DFT results

KRhS2 [R3m, no. 160] / DFT-PBEsol / softest optical mode frequency at q = 0 (negative if unstable) 109.1 cm⁻¹
HHgOF [Pmn21] / SevenNet-0 (machine-learned potential) / softest optical mode frequency at q = 0 (negative if unstable) 39.12 cm⁻¹
H-type La2Si2O7, -0.8% uniaxial deformation along [010] / DFT-r2SCAN / softest optical mode frequency at q = 0 (negative if unstable) 51.46 cm⁻¹ / direction-averaged optical dielectric constant 3.466 / polarization-averaged long-wavelength refractive index 1.862; vs expt.: unstrained La2Si2O7 (phase not stated): refractive index = 1.752 (at 589 nm, least principal value)
RbZn4As3 [P4/mmm, no. 123] / DFT-PBEsol (remark: doubtful: differences from other cells or methods may come from unequal k-meshes, smearings or other settings) / softest optical mode frequency at q = 0 (negative if unstable) 10.91 cm⁻¹
HgZn3S4 [P3m1, no. 156], (0001) plane strained biaxially by +2% / DFT-r2SCAN / softest optical mode frequency at q = 0 (negative if unstable) 29.19 cm⁻¹ / direction-averaged optical dielectric constant 6.130 / polarization-averaged long-wavelength refractive index 2.476
In2GaAlSb4 [Amm2, no. 38] / vdW-DF-C09 / softest optical mode frequency at q = 0 (negative if unstable) 30.52 cm⁻¹
HfSiO4 [Cmmm, no. 65] / DFT-PBEsol / softest optical mode frequency at q = 0 (negative if unstable) 141.8 cm⁻¹ / direction-averaged optical dielectric constant 4.320 / polarization-averaged long-wavelength refractive index 2.078; vs expt.: HfSiO4 (phase not stated): electronic permittivity = 3.8
TiSiO4 [F-43m, no. 216] / DFT-PBEsol / softest optical mode frequency at q = 0 (negative if unstable) 28.46 cm⁻¹ / direction-averaged optical dielectric constant 2.598 / polarization-averaged long-wavelength refractive index 1.612 / double refraction (ne − no) 0.000
Be2SbN3 [Cmc21] / PET-OMat-S (machine-learned potential) / softest optical mode frequency at q = 0 (negative if unstable) 147.8 cm⁻¹
Ga4Al3Sb2As5 [Imm2, no. 44] / PET-OMAD-S (machine-learned potential) / softest optical mode frequency at q = 0 (negative if unstable) 42.04 cm⁻¹
NaTbTe2 [R-3m, no. 166] / MACE-MPA-0 (machine-learned potential) / softest optical mode frequency at q = 0 (negative if unstable) 85.92 cm⁻¹
CdHg3Ge2Si2P8 [C2, no. 5] / PET-OMAD-S (machine-learned potential) / softest optical mode frequency at q = 0 (negative if unstable) 31.03 cm⁻¹
Ta3MoCo2Cu2 [P4mm] / DFT-PBEsol / softest optical mode frequency at q = 0 (negative if unstable) -59.04 cm⁻¹
SnGePb4 [P3m1, no. 156] / PET-OMAD-S (machine-learned potential) / softest optical mode frequency at q = 0 (negative if unstable) 12.93 cm⁻¹
Co5CuAl4 [P4/mmm] / PET-OMat-S (machine-learned potential) / softest optical mode frequency at q = 0 (negative if unstable) 100.5 cm⁻¹
Zr4AlCdC2 [P-6m2] / PET-MAD-S 1.6 (machine-learned potential) / softest optical mode frequency at q = 0 (negative if unstable) 52.95 cm⁻¹